DFT results

O-site vacancy in an amorphous InGaZnO4 model cooled at 3 K/ps, number of atoms: 168, sample index: 3 by r2SCAN + transition-state theory (remark: a learned potential made the glass; not checked against measurements) => log₁₀(D / cm² s⁻¹) in charge state +2 at 100 °C -17.7, log₁₀(D / cm² s⁻¹) in charge state +2 at 200 °C -14.3, log₁₀(D / cm² s⁻¹) in charge state +2 at 300 °C -12.2, log₁₀(D / cm² s⁻¹) in charge state +2 at 400 °C -10.6